{"compound": "HfWTi2O8", "space_group": "Pmm2", "system": "Bi substituting for Ti (site 1 of 2), 1 in 4", "method": "PBEsol", "substitution energy E_sub [eV]": 5.22}